First-principles data

Task: estimate the r²SCAN result for SrTa2Nb2O6 [P4/mmm].
Answer: root-mean-square Fermi velocity 5.53 10⁵ m/s

Q: What does r²SCAN give for In2CaNaS4 [Imma, no. 74]?
A: The root-mean-square Fermi velocity is 2.56 10⁵ m/s, the plasma frequency along a is 1.06 eV, the plasma frequency along b is 1.44 eV and the plasma frequency along c is 0.93 eV.

Q: What does r²SCAN give for Ag3Zn5Al3 [R3m]?
A: The root-mean-square Fermi velocity is 8.76 10⁵ m/s, the plasma frequency along a is 5.89 eV, the plasma frequency along b is 5.89 eV and the plasma frequency along c is 5.52 eV.

Q: What does r²SCAN give for TlTiS2 [P63/mmc]?
A: The root-mean-square Fermi velocity is 5.16 10⁵ m/s, the plasma frequency along a is 4.98 eV, the plasma frequency along b is 4.98 eV and the plasma frequency along c is 1.61 eV.

Task: estimate the r²SCAN result for HfLiS2 [P63/mmc, no. 194].
Answer: root-mean-square Fermi velocity 3.02 10⁵ m/s, plasma frequency along a 3.47 eV, plasma frequency along b 3.47 eV and plasma frequency along c 1.28 eV

Q: What does r²SCAN give for NbTiS3 [R-3, no. 148]?
A: The root-mean-square Fermi velocity is 2.37 10⁵ m/s, the plasma frequency along a is 2.26 eV, the plasma frequency along b is 2.26 eV and the plasma frequency along c is 1.59 eV.

Task: estimate the r²SCAN result for Hf2CN [R-3m, no. 166].
Answer: root-mean-square Fermi velocity 9.94 10⁵ m/s, plasma frequency along a 6.97 eV, plasma frequency along b 6.97 eV and plasma frequency along c 6.65 eV

Q: What does r²SCAN give for AlZn3Pt4 [I4/mmm, no. 139]?
A: The root-mean-square Fermi velocity is 11.71 10⁵ m/s, the plasma frequency along a is 5.87 eV, the plasma frequency along b is 5.87 eV and the plasma frequency along c is 8.30 eV.

Q: What does r²SCAN give for Ba2MgNbO6 [Fm-3m]?
A: The root-mean-square Fermi velocity is 1.99 10⁵ m/s, the plasma frequency along a is 1.83 eV, the plasma frequency along b is 1.83 eV and the plasma frequency along c is 1.83 eV.

Task: estimate the r²SCAN result for Sc3SiN2 [P63/mmc].
Answer: root-mean-square Fermi velocity 6.12 10⁵ m/s, plasma frequency along a 4.24 eV, plasma frequency along b 4.24 eV and plasma frequency along c 1.56 eV

Task: estimate the r²SCAN result for BeCu3 [P4/mmm, no. 123].
Answer: root-mean-square Fermi velocity 10.25 10⁵ m/s, plasma frequency along a 8.45 eV, plasma frequency along b 8.45 eV and plasma frequency along c 8.48 eV

Task: estimate the r²SCAN result for orthorhombic tricopper germanide.
Answer: root-mean-square Fermi velocity 9.40 10⁵ m/s, plasma frequency along a 6.91 eV, plasma frequency along b 7.69 eV and plasma frequency along c 6.33 eV